Computed values

the aqueous oxidation of the Si-H bond of Si(OSiH3)(SiH3)2-H (a cluster model of silicon's native oxide) by peracetic acid with HF (1 mol dm⁻³ preassociated etchant, 3 further water molecules treated explicitly, oxidation in more than one elementary step) was studied in r²SCAN-D4/SMD//B3LYP-D4 (remark: this method missed its lab check; the change with temperature is unreliable), where its log10 of the Eyring rate constant per bond (s⁻¹) at 80 °C and 1 M preassociated etchant equals 1.0. A C atom (bonded to 2 H and 2 C; one of 2 alike) of intact adsorbed tricarbonyl(1,3-cyclohexadiene)ruthenium on O-covered Mo(110) (0.50 ML, threefold sites, 2×1) (0.89 nm⁻² coverage) was studied in r²SCAN on r²SCAN+rVV10 geometries (remark: a bond of the surface opens; the hole is probably overscreened in this small cell; a charge-transfer final state, so the main line may lie higher), where its atoms-in-molecules (AIM) charge on C with the core vacancy present and its charge counted equals -1.06 e and its adsorbate Bader electron gain in the core-hole state (overstates charge transfer) equals 0.79. Within HSE06 ΔSCF on r²SCAN+rVV10 geometries, an N atom (in C8H25HfN4; bonded to H, 2 C and Hf) of reacted Hf(NMe2)4 (split into C6H18HfN3 (on O) and C2H7N (with H from the slab, with no bond to the surface)) on AlN(10-10) with one OH on each surface Al atom and one H on each surface N atom (1.08 nm⁻² coverage) (remark: its lab check passed, but had no case like this; the surface is metastable, as it has a lower form; other products may be lower) is found to have an E_B(N 1s) (adsorbate-free surface E_vac = 0, calibrated to one experimental line) of 404.26 eV and a N 1s binding energy shift relative to the substrate peak of 2.37 eV. Within r²SCAN with HSE06 band edges, substitutional Hf on the Si site in orthorhombic Si2CN4 (#41) (remark: spin-orbit coupling matters here, and is left out; less sure for a partly filled d or f shell; may be too deep; the carriers may be the host's own; a charge may not be stable; the host's gap may be too narrow) is found to have an E(0/-2) - E_VBM of 4.72 eV and an E_CBM - E(0/-2) of 1.05 eV. 4-atom Bi cluster on the clean buckled-dimer Si(100)-p(2×2) surface (adsorption only, no surface reaction) was studied in DFT (PBEsol) (remark: the same calculation in r2SCAN+rVV10 missed its lab check), where its flat-lying to heaped or upright conversion energy equals 0.70 eV. An In atom (bonded to 5 O; to 6 O without the defect; 3.06 Å from the defect) at interstitial H (charge -1; as H on metal; nearest metals In at 1.9 Å, In at 2.1 Å, Zn at 2.7 Å, Zn at 2.9 Å and In at 3.1 Å) in amorphous oxide with a metal composition of In:Ga:Zn = 5:1:6 was studied in r2SCAN meta-GGA (remark: such values missed their lab check, which had only other elements; a learned potential made the glass; usually not the lowest form at this charge), where its quadrupole coupling constant C_Q of ¹¹⁵In equals 214 MHz and its quadrupolar asymmetry parameter η_Q equals 0.56. Within RPBE on rescaled r²SCAN geometries, O in an interstitial position in hexagonal VSi2 (#180) (O at its most stable position, relative to O2 gas) (remark: not checked against measurements) is found to have a solution energy without ZPE correction of 0.57 eV and a solution energy with zero-point vibrational energy (ZPVE) evaluated at the r2SCAN level of 0.63 eV. the reaction CH3CH* → CH3* + CH* on Co/Si-terminated CoSi2(110) was studied in harmonic transition-state theory on rev-vdW-DF2 (remark: this method missed its lab check on barriers), where its log10 k_fwd (s⁻¹) at 200 °C equals -8.0, its log10 k_fwd (s⁻¹) at 300 °C equals -4.3, its log10 k_fwd (s⁻¹) at 400 °C equals -1.7 and its common logarithm of the rate constant of the back reaction in s⁻¹ per site, at 300 °C and unit coverages equals -2.7.